{"compound": "Sr3Nb2O7 (strontium niobium oxide)", "space_group": "Cmcm", "method": "r2SCAN", "magnetic moment [μB/atom]": 0.00}